DFT results

formula & system & method & remark & energy of the uncleaved crystal above the bulk monoclinic phase (space group P21/c) [meV per cation] \\
\hline
freestanding (011)-oriented Hf₀.₅Zr₀.₅O₂ thin film 8 cation layers thick, cut from the ferroelectric orthorhombic Pca2_1 phase & polar axis c, Hf and Zr in alternate planes, with 1 HCl taken up on each face per 37 Å² cell & one-shot HSE06 on r2SCAN+rVV10 orbitals and geometries & not checked against measurements & 66.1 \\
a free-standing (100) film of 2 cation layers cut from non-polar orthorhombic (Pbcn) ZrO2 & indexed on a 5.0 × 5.6 × 5.2 Å cell, bare & PBEsol on r2SCAN+rVV10 geometries & not checked against measurements & 159.5 \\
substrate-free film of 3 cation planes cleaved parallel to (111) from a rhombohedral HfO₂ crystal (R3) & indexed on a 5.1 × 5.1 × 5.1 Å cell, bare, faces named by its polarization as cut & r2SCAN+rVV10 & not checked against measurements & 189.1 \\